monoclinic HfO2 (P21/c), nitrogen-on-oxygen substitution, 3-fold Hf-coordinated O site, mean distance 2.08 Å, total magnetic moment 1 μB for q = +2 and 0 μB for q = +1, metastable configuration for q = +1 by r2SCAN (remark: it has rearranged away from the named sites; one charge is never the lowest (negative U); from an extrapolated curve; such values missed their lab check) => energy released on relaxing charge state +2 from the equilibrium geometry of charge state +1 to its own 1.56 eV, electron–phonon coupling strength (Huang–Rhys factor) in charge state +2, from the geometry of charge state +1 62
bare Ru(0001) slab, HCOOH adsorbed, 1.01 nm² surface unit cell by r2SCAN+rVV10 => Δμz of the cell on adsorption, with z along the outward normal and positive meaning positive end outward 0.38 e Å, Δφ on adsorption -0.68 eV, zero-point energy (ZPE) contribution to the adsorption energy 0.01 eV, harmonic entropy change of adsorption, ΔS_ads(250 °C, 1 bar) -160 J/(mol K)
a-InGaZnO (In:Ga:Zn = 1:3:6), O atom (bonded to 1 Ga and 3 Zn at 1.87 to 2.21 Å), pristine structure from quench run 3 by LAK on r2SCAN geometries (remark: such values missed their lab check; a learned potential made the glass; the sign means little, as η is near 1) => ¹⁷O quadrupolar coupling constant C_Q -3.05 MHz
Cr–Ba pair (neutral atoms, isolated), lowest-energy spin-unrestricted solution found by scalar-relativistic Hartree-Fock (remark: unlike r2SCAN's) => net number of unpaired electrons at 1.3 Å 2, net number of unpaired electrons at 1.4 Å 4, net number of unpaired electrons at 1.5 Å 4, net number of unpaired electrons at 1.6 Å 4, net number of unpaired electrons at 1.8 Å 4, net number of unpaired electrons at 2 Å 6
gaseous CFBr3, name: tribromofluoromethane by CCSD(T)//ωB97X-D3(BJ) (remark: not checked against measurements) => adiabatic IE with rearrangement upon ionization 10.39 eV, electron affinity at the fixed neutral geometry 0.32 eV, adiabatic electron affinity 1.33 eV, first VDE of the corresponding monoanion 2.69 eV
bare Mo(110) slab, reaction MoCl5 → MoCl5* (between the inhibitors) at a full inhibitor layer of butanal (bound by butanal → C4H7O* + ½ H2; 5.9 per nm²), 1.54 nm² surface unit cell by r2SCAN+rVV10 (remark: not checked against measurements; the adsorbed precursor is ionized, so this holds only at about one per cell; the inhibitors move aside, over an unknown barrier; the top may be a constrained point on the way into the layer) => activation energy from the adsorbed state 1.05 eV
gas-phase reaction SiH3CH3 → SiH2CH3 + H by ωB97M-V//PBE0-D3(BJ) (remark: not checked against measurements) => reaction enthalpy ΔrH at T = 298 K 390.9 kJ mol⁻¹
gas-phase dissociative electron attachment e⁻ + Si(nPr)F2 → Si(nPr)F⁻ + F by B2GP-PLYP-D3(BJ)//ωB97X-D3(BJ) (remark: not checked against measurements) => thermochemical threshold at 0 K 4.77 eV
Xe–Ta pair (neutral atoms, isolated), lowest-energy spin-unrestricted solution found by scalar-relativistic ωB97M-V (remark: unlike r2SCAN's) => net number of unpaired electrons at 2.8 Å 3
the reaction BH* → B* + H* on Ni(111) by optB88-vdW//rev-vdW-DF2 (remark: not checked against measurements) => reaction energy for separately adsorbed reactants and products 0.42 eV
HNEt2 adsorbed on bare CoSi2(111), ending in a Si-Co-Si trilayer, adsorbed as the whole molecule, 0.91 per square nanometre by r2SCAN+rVV10 (remark: not checked against measurements) => adsorbate binding energy Eb (more negative = stronger binding) -1.56 eV
TiN(001)/m-HfO2(010)/TiN(001) stack with 7.5 extra O atoms per nm², O atom (bonded to 3 Hf at 2.00 to 2.12 Å; 4.4 Å into the monoclinic HfO2(010) from the electrode's outer plane) in a stack by LAK ΔSCF on r2SCAN geometries (remark: atoms' shifts narrowly missed their lab check; one small model of the interface; the oxide's binding energies are probably too high) => EB(O 1s) relative to EF, calibrated to one measured peak 530.35 eV